Within HSE06+BSE, CaSb2SnO6 (space group No. 146) ([1-100], [0001] shear strain component = +2.25%) (remark: doubtful: the k-points may have missed a band edge, or a crossing of bands) is found to have a first bright exciton energy EX of 3.808 eV.

Within G0W0+BSE, MgS2 (space group No. 205) (+1% equibiaxial strain in (001)) (remark: doubtful: the step to a band edge, which was taken from another method's bands, may not hold here) is found to have a first bright exciton energy EX of 3.834 eV and a n_BSE(589 nm) of 2.331.

Within HSE06+BSE, B-Ta2O5 is found to have a first bright exciton energy EX of 4.411 eV and a n_BSE(589 nm) of 2.408. As measured, Ta2O5 (phase not stated) has a refractive index of 2.28 (at 400 nm).

delafossite CuAlO2 (space group No. 166) was studied in HSE06+BSE, where its first bright exciton energy EX equals 3.582 eV and its n_BSE(589 nm) equals 2.471.

Within G0W0+BSE, BaCN2 (space group No. 166) is found to have a first bright exciton energy EX of 4.949 eV and a n_BSE(589 nm) of 1.877.

Within HSE06+BSE, RbLiWO4 (space group I-4) is found to have a first bright exciton energy EX of 4.015 eV and a n_BSE(589 nm) of 1.711.

InMoO4F (space group No. 12) (+1.5% uniaxial strain parallel to [001]) was studied in HSE06+BSE, where its first bright exciton energy EX equals 3.825 eV and its n_BSE(589 nm) equals 1.819.

TeO2 (space group No. 43) was studied in HSE06+BSE, where its first bright exciton energy EX equals 4.567 eV and its n_BSE(589 nm) equals 2.320. Measurements on TeO2 (phase not stated) find a refractive index of 2.26 (at 633 nm, circularly polarised light).

CaIn2TiO6 (space group No. 146) was studied in HSE06+BSE, where its first bright exciton energy EX equals 3.968 eV and its n_BSE(589 nm) equals 2.268.

Within HSE06+BSE, M'-type YTaO4 (remark: doubtful: the result may have an error that comes from the set-up or the analysis) is found to have a first bright exciton energy EX of 5.450 eV.